HSE06+D3(BJ) gives Re3S4SeTe in Cm, No. 8 a DOS within ~0.4 eV of E_F of 0.214 states/eV per atom.
HSE gives Mo9NbW2 in Immm, No. 71 (+1.5% (010) biaxial strain, out-of-plane dimension fixed) a DOS within ~0.4 eV of E_F of 0.434 states/eV per atom, an E(ε) − E(0) of 13.91 meV per atom and an avg. in-plane stress (+ = tension) of 9.131 GPa.
r²SCAN predicts that TiAg3 in P63/mmc has a DOS within ~0.4 eV of E_F of 0.810 states/eV per atom, a spin polarization P close to the Fermi level of 37.33 %, a max. Γ phonon freq. (computed cell) of 203.8 cm-1, a largest local magnetic moment (spin contribution) of 1.247 μ_B and a ΔH_mix from the P63/mmc end members Ti and Ag of 137.6 meV per atom.
GGA-PBEsol predicts that Ag3Sc2 in I4/mmm, No. 139 has a DOS within ~0.4 eV of E_F of 0.696 states/eV per atom.
HSE gives Ag4AlIn3Mg2Sr2 in Cm, No. 8 a DOS within ~0.4 eV of E_F of 0.354 states/eV per atom and an enthalpy of mixing ΔH_mix from the P-3m1 end members SrMgAg2In2 and SrMgAg2Al2 of 2.877 meV per atom.
GAM gives Au6Hg2Pt3Zn in Cmm2, No. 35 (+2% (100) biaxial strain, out-of-plane dimension fixed) a DOS within ~0.4 eV of E_F of 0.342 states/eV per atom, an E(ε) − E(0) of 8.438 meV per atom and an avg. in-plane stress (+ = tension) of 3.787 GPa.
HISS predicts that CdGa2 in I4_1/amd, No. 141 has a DOS within ~0.4 eV of E_F of 0.338 states/eV per atom.
OFR2 gives As4Ge3 in Fd-3m, No. 227 a DOS within ~0.4 eV of E_F of 0.532 states/eV per atom.
OFR2 gives Pt2SiGe in Pmc21 a DOS within ~0.4 eV of E_F of 0.250 states/eV per atom.
r²SCAN predicts that CoGe4Hf2TiV4 in Amm2, No. 38 (pressure: 10 GPa) has a DOS within ~0.4 eV of E_F of 0.643 states/eV per atom.
r2SCAN+rVV10 gives AlB2-type HfB2 in P6/mmm a DOS within ~0.4 eV of E_F of 0.096 states/eV per atom.
PBEsol+SOC gives Ir3Mn in P4/mmm, No. 123 (remark: not the ground state) a DOS within ~0.4 eV of E_F of 0.992 states/eV per atom, a largest local magnetic moment (spin contribution) of 2.346 μ_B and a largest absolute orbital contribution to an atom's magnetic moment of 0.116 μ_B.
BEEF-vdW predicts that La2IrAg in P21/m has a DOS within ~0.4 eV of E_F of 0.778 states/eV per atom.
r²SCAN predicts that InIr in Pm-3m, No. 221 has a DOS within ~0.4 eV of E_F of 0.508 states/eV per atom and a max. Γ phonon freq. (computed cell) of 197.0 cm-1.
vdW-DF3-opt1 predicts that C2La6SiSn in Fm-3m, No. 225 has a DOS within ~0.4 eV of E_F of 0.557 states/eV per atom.
HSE12s predicts that BC3Hf2Zr4 in C2, No. 5 has a DOS within ~0.4 eV of E_F of 0.347 states/eV per atom and an enthalpy of mixing ΔH_mix from the Immm end members HfZr2C2 and HfZr2B2 of -5.240 meV per atom.